Computed values

| Crystal | Symmetry | Case | Method | Result |
|---|---|---|---|---|
| BiTe2Br4 | P-1, triclinic | - | r2SCAN+D3(BJ) | theoretical energy band gap 1.13 eV |
| Ta3TiC3Si | Cm | (010) surface, 6.1 Å film | DFT (PBEsol) | E_vac − EF 4.00 eV |
| full-Heusler TiMn2Ge | - | - | DFT (PBEsol) | volume 12.2 Å³ per atom |
| Ba3Ir4Ge16 | Fmmm, orthorhombic | - | DFT (PBEsol) | mean density of states in a window of roughly ±0.4 eV centred on EF 0.440 states/eV per atom |
| Ru2CoNi2Al3 | R3m | neutral Co-on-Ru antisite (8-fold site), 32-atom cell | r2SCAN+rVV10 | mean density of states in a window of roughly ±0.4 eV centred on EF 0.532 states/eV per atom; spin polarisation of the electronic states near the Fermi level -38.21 %; total spin moment per cell 12.33 μB; largest local magnetic moment (spin contribution) 2.174 μB |
| ZnGa4GeN6 | Cm | neutral Ga vacancy (site 2 of 2), 36-atom cell | HSE06 hybrid DFT | theoretical largest Eg near the Fermi energy 1.119 eV; theoretical gap between the highest occupied and lowest unoccupied levels 1.119 eV; total spin moment per cell 3 μB; largest local magnetic moment (spin contribution) 0.679 μB |
| Ti2TaB6 | P6/mmm | C substituting for B, 1 in 18 | PET-OMAD-S (machine-learned potential) | substitution energy E_sub 1.67 eV |
| YNi3Si3 | I4/mmm, tetragonal | neutral vacant nickel site (5-fold site), 28-atom cell, from the pure elements | DFT (PBEsol) | defect formation energy 2.22 eV |